Calculated properties

Formula  Space group  System  Functional  Remark  Result
YSbSe4  #7  -  r2SCAN+rVV10  -  cell volume per atom 26.2 Å³ per atom
MnWN2  R3m  -  r2SCAN  -  stabilization energy of the most stable spin configuration found, collinear or not, relative to the trial's own configuration 9.3 meV per magnetic atom; stabilisation energy of non-collinear magnetic order at fixed crystal structure 30.9 meV per magnetic atom; angle between the closest noncollinear magnetic moments 120 °; energy gain of noncollinear order over the lowest collinear state 9.3 meV per magnetic atom; stabilisation energy of non-coplanar magnetic order with respect to the lowest-energy planar or collinear order 0.0 meV per magnetic atom; ΔE = E(FM) − E(lowest order, noncollinear included) 366 meV per magnetic atom
NiFeAl2S5  C2/m  -  r2SCAN+rVV10  -  cell volume per atom 18.5 Å³ per atom
Sn2GeO4  Pc  -  r2SCAN+rVV10  -  volumetric mass density 5.59 g/cm3; E_compound − E_competing phases 320 meV/atom; cohesive energy Ec 4.55 eV per atom
TaMn2Fe6 (11-23) surface  #148  -  r2SCAN  -  E_surf 2.21 J m-2
SrPtAs2O5  Pnma  -  r2SCAN+rVV10  -  cell volume per atom 15.0 Å³ per atom
Ca5Zr3Ge7TeO28  #10  -  r2SCAN  -  formation enthalpy -2.57 eV per atom
ZrRh4Ir  #123  -  a learned potential, quasi-harmonic to first order, on a structure that the potential relaxed and DFT didn't  -  αc (300 K, MLIP) 6.6 10⁻⁶/K
Y3MnO6  #73  -  r2SCAN+U  the magnetic order is undecided  net spin moment 0.20 Bohr magnetons per atom
Rb6As2TeSe3S4  #11  -  derived from DFT (r2SCAN)  -  starting DFT (r2SCAN) gap for G0W0 1.92 eV
YScB2O6  #2  -  r2SCAN  -  cell volume per atom 10.2 Å³ per atom
AgGa4SnSb3  P-43m  -  r2SCAN+rVV10  -  shear modulus 27 GPa; elastic modulus (E) 70 GPa
BiMo2O7  #11  -  r2SCAN+rVV10  -  largest local moment 0.05 μB; magnetisation μ0M 0.00 T; modulus of the electron spin polarization P(EF) 3 %
Mg2Bi  #164  -  r2SCAN  -  net spin moment 0.00 Bohr magnetons per atom
AuGe  #194  without spin polarization  r2SCAN  -  cell volume per atom 19.6 Å³ per atom
SrAl2ZrO6  #2  -  r2SCAN  -  volumetric mass density 4.07 g/cm3; cohesive energy Ec 6.59 eV per atom
RuOs2O6  P42/mnm  -  r2SCAN, from the Fermi surface  -  average Drude plasma frequency 2.95 eV
pyrite-type SiN2  -  -  r2SCAN+rVV10  -  cell volume per atom 7.3 Å³ per atom
BiMnTeO6  P21/c  -  r2SCAN+U  -  bulk elastic modulus 113 GPa
MnPd4H  C222  -  r2SCAN  -  calculated Eg 0.00 eV
Pd7In  #225  -  r2SCAN  -  volumetric mass density 11.59 g/cm3; cohesive energy Ec 4.13 eV per atom; electronic DOS g(EF) 1.351 per eV per atom
BaCdAs2 (130) surface  #44  -  r2SCAN  -  E_surf 0.50 J m-2
Cr2Sn2S5  #164  -  r2SCAN+rVV10  the magnetic order is undecided  net spin moment 0.64 Bohr magnetons per atom
InAl3N4  #160  -  r2SCAN  -  formation enthalpy -1.14 eV per atom
GaV2O5  #15  -  r2SCAN+U  -  maximum altermagnetic spin splitting 0.40 eV; mean altermagnetic spin-splitting energy ⟨ΔE⟩ 0.095 eV; energy of the lowest non-altermagnetic order relative to the lowest altermagnetic order 3.5 meV per magnetic atom
CoSnF7  #2  -  HSE06+D3  -  calculated Eg 3.85 eV
ZrCo3Ge3  #139  -  r2SCAN  the magnetic order is undecided  largest local moment 0.83 μB; magnetisation μ0M 0.11 T; modulus of the electron spin polarization P(EF) 4 %; energy gain of the FM state over the most stable alternative spin configuration -1 meV per magnetic atom
Ru4GeAs3  R3  -  r2SCAN  -  net spin moment 0.13 Bohr magnetons per atom
Cu4Hf3O8  #166  without spin polarization  r2SCAN  -  formation enthalpy -2.29 eV per atom
Ni4AlAs3  #187  -  r2SCAN  -  formation enthalpy -0.33 eV per atom
CaMg2Ga2N4  Cm  -  r2SCAN  -  net spin moment 0.00 Bohr magnetons per atom
CaLa3NiPd11 (110) surface  #42  without spin polarization  r2SCAN  -  E_surf 1.19 J m-2